DFT results

[r²SCAN] zinc-blende AlAs [F-43m], W on Al's site, charge +1, 2 unpaired electrons: on-site force constant of W (in any direction) = 16.6 eV/Å²
[PBEsol] 4H-SiC, substitutional W on the Si site, 4H, Si(k) site, q = +2 (remark: from a small supercell, whose images affect the defect strongly): on-site force constant of W (softest direction) = 33.2 eV/Å², on-site force constant of W (intermediate direction) = 39.5 eV/Å², on-site force constant of W (stiffest direction) = 39.6 eV/Å²